DFT results

crystal, symmetry, system, method, remark, result
amorphous 4:1:1 indium-gallium-zinc oxide, -, "In atom (bonded to 6 O and 1 H; to 6 O without the defect; 2.04 Å from the defect) at interstitial H (charge -1; as H on metal; nearest metals In at 1.9 Å, In at 2.0 Å, Ga at 2.8 Å, In at 3.0 Å and In at 3.1 Å)", HSE06 on r2SCAN geometries, "such values missed their lab check, which had only other elements; a learned potential made the glass; usually not the lowest form at this charge; the sign means little, as η is near 1", C_Q(¹¹⁵In) 194 MHz
one H atom on free-standing monolayer 1H-WS2 with one S vacancy in the upper face, -, -, transition-state theory on HSE06-D3(BJ) on r2SCAN+rVV10 geometries, "not checked against measurements; rough, by a factor of ten or more; no tunnelling", "log10 of the rate of crossing the barrier through the sheet in s⁻¹ (from where it lands from above, 25 °C) -27.7; log10 of the rate of crossing the barrier through the sheet in s⁻¹ (from where it lands from above, 400 °C) -5.1"
SrTiO3 perovskite, -, "(110) film clamped to the lattice of SrIrO3, space group Cc, pseudocubic axes a ≤ b", DFT-PBEsol, not checked against measurements; omits the quantum motion that keeps real SrTiO3 non-polar, average Ti polar off-centering along a 0.045 Å; average polar displacement of Ti along b 0.045 Å; c component of the average Ti polar displacement 0.093 Å
La3HfBi5, P63/mcm, r2SCAN structure, HSE06 + Boltzmann transport with a constant relaxation time, "the same calculation in r2SCAN missed its lab check on Hall coefficients for a constant mean free path; without dispersion, so weakly bound layers or chains may lie too far apart; so anisotropic that a polycrystal's value can lie far from the mean", ordinary Hall coefficient for B ∥ a and ωcτ ≪ 1 at 295 K (RH < 0 for electrons) 11.2 ×10⁻¹⁰ m³/C; low-field ordinary Hall coefficient RH at 295 K for B ∥ c -2.95 ×10⁻¹⁰ m³/C; orientationally averaged weak-field ordinary Hall coefficient at 295 K 6.49 ×10⁻¹⁰ m³/C
amorphous InGaO_x (In/Ga = 3/1), -, "O atom (neighbours Ga at 1.88 Å (which has 4 O), Ga at 1.88 Å (3 O), In at 2.13 Å (6 O); 2.85 Å from the defect) at an O vacancy (charge +1; the missing O was bonded to 2 In and 1 Ga; nearest metals Ga at 1.8 Å, In at 2.1 Å, In at 2.7 Å, In at 2.9 Å and In at 3.7 Å)", HSE06 on r2SCAN geometries, a learned potential made the glass; this form is never the stable one in HSE06, Ns↑ − Ns↓ in the atom's PAW sphere 0.008 electrons; np↑ − np↓ within the atomic PAW sphere 0.060 electrons
bare W(100) surface, -, "one impact of a neutral 25 eV He atom, incident along the normal, on a line that passes 1.27 Å from W at the top and 1.01 Å from W 1.5 Å below the top, slab at 0 K", r2SCAN molecular dynamics, "not checked against measurements; one trajectory, not a mean", reflected He kinetic energy 21.46 eV; kinetic energy of reflected helium normalised to its impact energy (E/E0) 85.8 %; outgoing angle of the reflected helium atom with respect to the surface normal 39 degrees; angle between the incident and final velocities of the scattered He 141 degrees
gas-phase reaction Ru(chd)(CO)2 + SiH3OH → RuH(OSiH3)(chd)(CO)2, -, "second reactant: a molecular model of a lone silanol, in its smallest model; surface modeled: silica; chd: 1,3-cyclohexadiene", ωB97M-V//ωB97X-D3(BJ), -, Eckart tunneling coefficient of the highest-lying transition state at 100 °C 2.6; Eckart tunneling coefficient of the highest-lying transition state at 200 °C 1.8; Eckart tunneling coefficient of the highest-lying transition state at 300 °C 1.5; Eckart tunneling coefficient of the highest-lying transition state at 400 °C 1.3
"H2/α-cristobalite SiO2(101), surface groups: 2.4 OSiMe3 nm⁻² + 2.4 OH nm⁻²", -, "coverage 0.61 per nm², intact", rev-vdW-DF2//r2SCAN+rVV10, not checked against measurements; one of several forms of this termination, Ead (negative values indicate attraction to the surface) -0.11 eV